First-principles data

With LAK on r2SCAN geometries, we obtain for an O atom (of a hydroxyl; neighbours Ga at 1.88 Å (which has 4 O), Ga at 2.08 Å (5 O); H at 0.977 Å; 0.98 Å from the defect) at interstitial H (charge +1; as a hydroxyl; nearest metals Ga at 2.4 Å, Ga at 2.5 Å, Ga at 2.5 Å, Ga at 2.7 Å and Ga at 2.8 Å) in non-crystalline Ga2O3 (remark: such values missed their lab check; a learned potential made the glass) a quadrupole coupling C_Q of ¹⁷O of 6.15 MHz and a field-gradient asymmetry η of 0.73.

Calculations on an O atom (bonded to 3 In and 1 Zn at 1.90 to 2.29 Å) in amorphous 5:1:3 indium-gallium-zinc oxide (quenched, defect-free, sample ID 2) with LAK on r2SCAN geometries (remark: such values missed their lab check; a learned potential made the glass; the sign means little, as η is near 1) yield a quadrupole coupling C_Q of ¹⁷O of 2.01 MHz.

With LAK on r2SCAN geometries, we obtain for an O atom (bonded to 2 Ga and 2 Zn at 1.85 to 2.13 Å) in amorphous 1:3:6 indium-gallium-zinc oxide (quenched, defect-free, sample ID 1) (remark: such values missed their lab check; a learned potential made the glass) a quadrupole coupling C_Q of ¹⁷O of -3.42 MHz.

With HSE06 on r2SCAN geometries, we obtain for an O atom (bonded to 2 In, 1 Ga and 1 Zn; 2.76 Å from the defect) at an O vacancy (charge +2; the missing O was bonded to 2 In and 2 Zn; nearest metals Zn at 2.2 Å, In at 2.4 Å, In at 2.5 Å, Zn at 2.7 Å and Ga at 3.4 Å) in amorphous 3:1:1 indium-gallium-zinc oxide (remark: such values missed their lab check; a learned potential made the glass) a quadrupole coupling C_Q of ¹⁷O of 3.08 MHz.